Computed values

According to DFT (r2SCAN), the (20-21) surface of NdNi6Ge4 (space group P-6m2) (no spin) has a γ_surf of 1.37 J/m².